Computed values

Crystal	Method	Remark	Result
gas-phase reaction SiH2Et2 → SiH2Et + Et	CCSD(T)//PBE0-D3(BJ)	-	bond strength as the dissociation enthalpy at T = 298 K 357.5 kJ/mol
gas-phase reaction AsCl2(OH) → AsCl2 + OH	CCSD(T)//PBE0-D3(BJ)	not checked against measurements	bond strength as the dissociation enthalpy at T = 298 K 350.7 kJ/mol
gas-phase reaction GaF3(OH2) → GaF3 + H2O	CCSD(T)//PBE0-D3(BJ)	-	bond strength as the dissociation enthalpy at T = 298 K 102.9 kJ/mol
the gas-phase reaction RuCpH(CO)2 → RuH(CO)2 + Cp	CCSD(T)//PBE0-D3(BJ)	not checked against measurements	bond strength as the dissociation enthalpy at T = 298 K 478.7 kJ/mol
gas-phase reaction MoF5(NHtBu) → MoF5 + NHtBu	PBE0-D3(BJ)	not checked against measurements	bond strength as the dissociation enthalpy at T = 298 K 204.4 kJ/mol; reaction entropy ΔS_r (298 K, 1 bar) 211 J/(mol K)
gas-phase reaction GeH3(OEt) → GeH3 + OEt	CCSD(T)//PBE0-D3(BJ)	not checked against measurements	bond strength as the dissociation enthalpy at T = 298 K 370.0 kJ/mol
gas-phase reaction ZrF(OMe)3 → ZrF(OMe)2 + OMe	r2SCAN-D4//PBE0-D3(BJ)	not checked against measurements	bond strength as the dissociation enthalpy at T = 298 K 451.9 kJ/mol
gas-phase reaction Zr(tBu)(NMe2)3 → Zr(NMe2)3 + tBu	PBE0-D3(BJ)	not checked against measurements	bond strength as the dissociation enthalpy at T = 298 K 242.1 kJ/mol; reaction entropy ΔS_r (298 K, 1 bar) 203 J/(mol K)